Computed values

Crystal  Symmetry  Case  Method  Electronic DOS in a window of about ±0.4 eV centered on the Fermi energy [states/eV per atom]
W2RhCo  I4/mmm  silver substitutional on rhodium (Ag_Rh), 1/8 substitution  DFT (PBEsol)  0.647